{"formula": "YPd3B", "sg": "Pm-3m, no. 221", "xc": "r2SCAN meta-GGA", "magnetic moment [Bohr magnetons per atom]": 0.00}
{"formula": "1T-cobalt ditelluride", "xc": "r2SCAN+rVV10", "magnetic moment [Bohr magnetons per atom]": 0.00}